Simulation summary

Within RPBE//r2SCAN+rVV10, the reaction O-H* + MoOCl4 → O-MoOCl3* + HCl (first ligand exchange) on hydroxylated m-HfO<sub>2</sub>(-111) with 2.3 terminal and 2.3 bridging OH groups per nm² (1.31 nm² cell) (remark: not checked against measurements; a surface atom is also pulled from its site) is found to have a reaction energy for the lowest-energy site found, between separated reactants and separated products of -0.08 eV.